## bare Re(0001), C atom (in C3H9Si; bonded to 3 H and Si, and to Re of the surface) of the adsorbed product of the step SiMe3(NMe2) → SiMe3* + NMe2*, coverage 0.95 per nm²
r2SCAN ΔSCF on r2SCAN+rVV10 geometries results
remark: not checked against measurements; the product may have lower forms
core-level C 1s binding-energy shift (relative to C bonded to 3 H and Si in gaseous SiMe3(NMe2), after adding the adsorbate-free surface's work function): -0.96 eV
initial-state part of the C 1s shift (relative to C bonded to 3 H and Si in gaseous SiMe3(NMe2), after adding the adsorbate-free surface's work function): 1.84 eV
final-state (screening) part of the C 1s shift (relative to C bonded to 3 H and Si in gaseous SiMe3(NMe2), after adding the adsorbate-free surface's work function): -2.80 eV